B on Ga's site next to O on As's site in zinc-blende GaAs (space group F-43m) (charge 0, spin 1/2, about C3v symmetry, nucleus: Ga with 4 As at 2.45 to 2.46 Å, 6.51 Å from the atom with the most spin, mean of 3 alike) was studied in DD-PBE0 on HSE06 geometries (remark: this charge is never the stable one; the isotropic part lacks core polarization), where its isotropic hf interaction constant a of ⁶⁹Ga equals 24.9 MHz and its Ga-69 dipolar hyperfine constant A_dip (A∥ = A_iso + 2A_dip) equals 0.56 MHz. Within LAK on r2SCAN geometries, an O atom (bonded to 2 In and 2 Ga at 1.84 to 2.36 Å) in indium gallium oxide (amorphous, 3 In per 1 Ga) (pristine, quenched model 6) (remark: such values missed their lab check; a learned potential made the glass) is found to have a C_Q (e²qQ/h) of ¹⁷O of -2.44 MHz. Mg on Al's site next to interstitial Cu in α-Al2O3 (space group R-3c) (charge -1, spin 1/2, about C3 symmetry, nucleus: O with 4 Al at 1.81 to 2.00 Å, 4.38 Å from the atom with the most spin, mean of 3 alike) was studied in DD-PBE0 on HSE06 geometries (remark: this charge is never the stable one), where its isotropic hyperfine parameter a for ¹⁷O equals -9.88 MHz, its A_dip(¹⁷O) (A∥ = A_iso + 2A_dip) equals -0.63 MHz and its integrated spin magnetization in the atom's Voronoi volume equals 0.005 electrons. Within DD-r2SCAN, P on Si's site next to a vacancy of Si in 3C-SiC (space group F-43m) (in its lowest form at each charge) (remark: not checked against measurements) is found to have a lowest principal elastic dipole moment at charge -1 and E_F = E_v (positive sign: defect expands the lattice) of -3.3 eV, a middle principal elastic dipole moment at charge -1, Fermi level at VBM (sign convention: positive expands the crystal) of -2.7 eV and a largest elastic dipole eigenvalue at charge -1, Fermi energy at the valence-band maximum (positive if the lattice expands) of 5.8 eV. AlI2(a) → AlI(a) + I(a) on the Al-terminated (10-11) face of Ni2Al3 was studied in RPBE//rev-vdW-DF2, where its energy barrier for the surface reaction from the adsorbed initial state equals 0.14 eV. Within optB88-vdW//rev-vdW-DF2, the reaction AlCpI2* → AlCpI* + I* on Al/Ir-terminated IrAl(110) (remark: the same calculation in rev-vdW-DF2 missed its lab check; an adsorbate's ring lies on the surface, and has nearly left its metal; no saddle was found on the path) is found to have an energy barrier of the proposed pathway from the adsorbed reactant of 0.29 eV. Within ωB97X-D3(BJ), the gas-phase abstraction reaction of Pt(CH3)2(CO)2 with NH2 to give Pt(CH2)(CH3)(CO)2 and NH3 is found to have a ΔS‡(298 K, 1 bar) relative to separated reactants on the doublet surface of -139.5 J/(mol K) and a ZPE contribution to ΔH‡ relative to the separated reactants on the doublet surface of -2.1 kJ/mol. Within r2SCAN meta-GGA, ZrO2:(Ba,W) in the polar Pca2₁ phase, on 3.12% and 3.12% of cation sites respectively (mechanically free, single Zr30BaWO64 SQS, monodomain, long axis as 1, polarization as 3, sign of P taken from the fluorite reference) (remark: not checked against measurements) is found to have a C44 of 79 GPa, a C55 of 66 GPa and a C66 of 106 GPa. Within B3LYP-D4/C-PCM, aqueous-phase acidic hydrolysis of the silicon–nitrogen bond by H3O⁺ in silicon nitride modeled as the Si(OH)3-NHSiH3 cluster (associative pathway, 6 additional explicit waters, etchant concentration 1 mol/L) (remark: this method missed its lab check; ωB97M-V's Si-N barriers are far below those from measured etch rates) is found to have a Gibbs free energy at 25 °C of the upper point relative to the lower point (points taken from the ωB97M-V barrier) of 41.1 kJ/mol. C at the Σ13 (431)[-111] symmetric tilt grain boundary in bcc W (interstitial, 3.91 solute atoms per nm²) was studied in LAK + Landauer transport (remark: the same calculation in r2SCAN missed its lab check on pure metals' clean boundaries; the solute changed the boundary's structure; the functionals differ widely on the added resistance; may not be converged), where its ΔRA relative to the clean boundary equals -0.16 fΩ m², its specific resistance (resistance × area) equals 1.74 fΩ m², its mean reflection coefficient for electrons equals 55.5 % and its Landauer G/A equals 0.3195 ×10¹⁵ S/m². acetic acid adsorbed on fluorinated bixbyite In2O3(111), with 10.1 F per nm² (coverage 0.56 per nm², intact) was studied in r2SCAN+rVV10 (remark: one of several forms of this termination), where its deformation energy of the surface equals 0.44 eV, its adsorbate deformation energy equals 0.24 eV, its interaction energy of the deformed adsorbate and surface equals -2.32 eV and its nonlocal correlation contribution to the adsorption energy (dispersion) equals -0.27 eV. Ru randomly substituted for Ni in NiAl (space group Pm-3m) (6.1 defects per 100 lattice sites, i.e. 12% of the Ni sublattice) was studied in DFT (PBEsol), where its DOS at E_F equals 0.45 states/(eV atom). Within rev-vdW-DF2, an ordered monolayer of the thiol C6HF5S (R-SH → RS* + ½ H2, R = pentafluorophenyl) on bare Cu(100) substrate (3.94 × 10¹⁴ molecules/cm², 2 per cell) (remark: not checked against measurements; without the metal adatoms that real thiolates bind) is found to have a grafting energy per molecule from the vapour onto the ungrafted surface (favourable when negative) of -1.78 eV and an area-normalised energy of reaction between the uncoated substrate and the vapour (negative when exothermic) of -7.0 eV/nm². gaseous HfCl(OMe)3 (name: chlorotrimethoxohafnium) was studied in binary-encounter-Bethe (BEB) theory on G0W0 levels//ωB97X-D3(BJ) (remark: not checked against measurements), where its total electron-impact ionization cross section at 100 eV equals 21.9 Å², its total electron-impact ionization cross section at 200 eV equals 17.8 Å², its total electron-impact ionization cross section at 500 eV equals 10.6 Å² and its total electron-impact ionization cross section at 1000 eV equals 6.47 Å². A vacancy–Mg defect pair (V_N–Mg_Al) in AlN (charge +1, spin 1/2, about Cs symmetry, nucleus: Al with 4 N at 1.84 to 1.90 Å, 3.16 Å from the atom with the most spin) was studied in DD-PBE0 on HSE06 geometries (remark: the isotropic part lacks core polarization), where its ²⁷Al isotropic hyperfine coupling constant equals 6.14 MHz and its ²⁷Al anisotropic hyperfine constant b (A∥ = a + 2b) equals 0.36 MHz. An O atom (bonded to 2 Ga and 2 Zn; 3.07 Å from the defect) at interstitial H (charge +1; as a hydroxyl; nearest metals Ga at 2.4 Å, Ga at 2.4 Å, Zn at 2.6 Å, Zn at 2.7 Å and In at 2.8 Å) in amorphous oxide with a metal composition of In:Ga:Zn = 1:2:1 was studied in LAK on r2SCAN geometries (remark: such values missed their lab check; a learned potential made the glass), where its C_Q (e²qQ/h) of ¹⁷O equals -3.05 MHz. Within ωB97M-V//ωB97X-D3(BJ), the gas-phase dissociation NbF5(py)⁺ → NbF5 + pyridine⁺ (py: pyridine) (remark: not checked against measurements) is found to have a D(0 K) of 0.24 eV. Within PBEsol ΔSCF on r2SCAN+rVV10 geometries, an O atom (bonded to H and C, and to Hf of the surface; donating 2 H bonds to O) of intact adsorbed 2,2,6,6-tetramethyl-3,5-heptanedione (enol) on (-111)-oriented monoclinic HfO2 after surface hydroxylation (2.3 × 10¹⁴ terminal and 2.3 × 10¹⁴ bridging OH groups/cm²) (surface coverage 0.57 nm⁻²) (remark: its lab check passed, but had no case like this; at best metastable, as a reacted form is lower) is found to have an E_B(O 1s) (adsorbate-free surface E_vac = 0, calibrated to one experimental line) of 538.86 eV and an O 1s binding energy shift relative to the substrate peak of 3.51 eV. Within RPBE-D3//r2SCAN+rVV10, InMe3 adsorbed on bare diamond(100), with symmetric dimers (2×1) (coverage 0.99 per nm², reacted: split into InCH3 (on C) and 2 × CH3 (on C), 2 In-C bonds opened) (remark: the same calculation in r2SCAN+rVV10 missed its lab check) is found to have a reactive adsorption energy from the gas (negative if exothermic) of -5.53 eV. the reaction MoCl5* + SiI3* → MoCl4* + SiClI3* on Si-terminated hexagonal MoSi2(10-11) was studied in optB88-vdW//rev-vdW-DF2 (remark: the same calculation in rev-vdW-DF2 missed its lab check; the surface itself rearranges; an adsorbate has partly split; the path may rise further; a much lower path may exist; only an estimate, as no saddle converged), where its E_a relative to separately adsorbed reactants equals 1.52 eV. heavily doped GaP (F-43m) with 1.56% substitution of Ga by Mg ([Mg] = 3.9×10²⁰ cm⁻³) (ordered neutral dopants, r2SCAN lattice parameters of the pristine host, site symmetry -43m) was studied in r2SCAN meta-GGA (remark: not checked against measurements), where its mean Mg nearest-neighbour bond length equals 2.456 Å, its Mg off-center displacement equals 0.00 Å and its mean NN distance d_NN of the replaced atom (undoped host) equals 2.361 Å. PtOCp adsorbed on Pt(111) was studied in rev-vdW-DF2 (remark: this method missed its lab check; an adsorbate's ring lies on the surface, and has nearly left its metal), where its ΔE_form (ref. Pt(s), CH4(g), H2O(g), H2(g)) equals 6.41 eV. The band of the Si-O stretch of OH bonded to Si (mixed with the bend of OH bonded to Si; motion of the slab's own bonds; the higher in wavenumber of 2 such; 5 modes per cell) at the reacting site after the step O-MoOCl3* + H → O-MoOCl2* + HCl (earlier: MoOCl4 binds at O-H and loses Cl as HCl) on α-cristobalite SiO2(101) with 4.9 single silanols per nm² (1.6 nm² cell) was studied in r2SCAN+rVV10 (remark: the product may have lower forms), where its d_avg of the bonds involved in the stretching mode equals 1.627 Å, its Cartesian interatomic force constant along the bond equals 26.8 eV/Å² and its weight of the assigned motion in the band equals 45 %. A Ni–B defect pair (Ni_i–B_Si) in Si (charge 0, spin 1/2, about Cs symmetry, nucleus: B with 4 Si at 2.07 to 2.17 Å and 1 Ni at 2.10 Å, part of the defect, 2.1 Å from the atom with the most spin) was studied in HSE06 hybrid DFT (remark: the sign means little, as η is near 1), where its ¹¹B quadrupolar coupling constant C_Q equals -0.57 MHz and its EFG asymmetry parameter η equals 0.96. A Ge-on-Te substitution (Ge_Te) in BiSbTe3 (space group P2/m) (ordered alloy, Wyckoff 2n, coordinated by 1 Sb and 2 Bi at an average distance of 3.04 Å) was studied in HSE06 hybrid DFT (remark: an unsure finite-size correction; spin-orbit coupling matters here, and is left out; this method missed its lab check), where its (0/-2) charge transition level above the VBM equals 0.15 eV and its (0/-2) charge transition level below the CBM equals 0.49 eV. a slab model of the monoclinic Hf0.5Zr0.5O2 (-111) surface (P21/c, free-standing, 6 cation layers) (Hf and Zr in alternate planes, with 2 H2O taken up on each face, doped with 1 Si for Hf per 44 Å² cell, dopants in the middle layers) was studied in PBEsol on r2SCAN+rVV10 geometries (remark: not checked against measurements), where its reaction energy for Si doping from alpha-cristobalite, expelling monoclinic-phase HfO2 equals 1.984 eV per Si. the gas-phase protolysis Cu(dmap)2 + HCOOH → Cu(HCOO)(dmap) + Hdmap (Hdmap: 1-dimethylamino-2-propanol, dmap: 1-dimethylamino-2-propoxide) was studied in collision-limit rate theory on PBE0-D3(BJ)//ωB97X-D3(BJ) (remark: the same calculation in ωB97M-V missed its lab check on rates; no saddle was found, and the real rate may be far lower), where its upper limit to log₁₀ k at 100 °C (high-pressure limit, k in cm³ molecule⁻¹ s⁻¹) equals -9.5, its upper limit to log₁₀ k at 200 °C (high-pressure limit, k in cm³ molecule⁻¹ s⁻¹) equals -9.4, its upper limit to log₁₀ k at 300 °C (high-pressure limit, k in cm³ molecule⁻¹ s⁻¹) equals -9.4 and its upper limit to log₁₀ k at 400 °C (high-pressure limit, k in cm³ molecule⁻¹ s⁻¹) equals -9.3. Within r2SCAN meta-GGA, CdTe (space group F-43m) (stretched along [211], otherwise unconstrained) is found to have a bond distance r_Cd–Te (bond with the largest elongation, ε_tensile = 12.5%) of 2.978 Å, a bond distance r_Cd–Te (bond with the largest elongation, ε_tensile = 15%) of 3.029 Å, a bond distance r_Cd–Te (bond with the largest elongation, ε_tensile = 17.5%) of 3.098 Å, a bond distance r_Cd–Te (bond with the largest elongation, ε_tensile = 19%) of 3.163 Å, a bond distance r_Cd–Te (bond with the largest elongation, ε_tensile = 20%) of 3.207 Å and a bond distance r_Cd–Te (bond with the largest elongation, ε_tensile = 21.2%) of 3.276 Å. Within B3LYP-D4/C-PCM, the second intermediate in the aqueous cleavage of the Si-Ge bond of Si(OH)2F-GeH3 (a cluster model of SiGe) by OH⁻ (3 further explicit waters, etchant at 1 mol/L, associative path; at this point: with the bond broken and a new group on the center) is found to have a Si–Ge distance to the leaving group of 4.214 Å. The band of the Sn-O stretch of O bonded to Mo and two Sn (3 modes per cell) at the reacting site after the step MoO2Cl2 → MoO2Cl* + Cl* on clean SnO2(110) (rutile) (cell covering 1.3 square nanometres) was studied in DFT (PBEsol) (remark: the product may have lower forms), where its d_avg of the bonds involved in the stretching mode equals 2.125 Å. Within r2SCAN meta-GGA, an O atom (bonded to 3 Ga; 3.84 Å from the defect) at interstitial H (charge +1; as a hydroxyl; nearest metals In at 2.4 Å, Ga at 2.4 Å, Ga at 2.5 Å, In at 2.6 Å and In at 3.8 Å) in indium gallium oxide (amorphous, 1 In per 1 Ga) (remark: such values missed their lab check; a learned potential made the glass) is found to have a C_Q (e²qQ/h) of ¹⁷O of 6.86 MHz and an EFG asymmetry parameter η of 0.25. restructured C54 TiSi2(001) with 23.0 O nm⁻² adsorbed on the initially bare surface (simulation cell with a 1.57 nm² cross-section parallel to the surface) was studied in r2SCAN+rVV10 (remark: a rebuilt layer, which a real surface needn't reach; from a provisional projection), where its avg. ICOHP(Ti–Si) before modification (intact back bonds, lifted surface Ti bound to 4 added O) equals -1.65 eV and its ICOHP_avg of retained Ti–Si back bonds following the modification step (lifted surface Ti coordinated by 4 introduced O) equals -0.47 eV.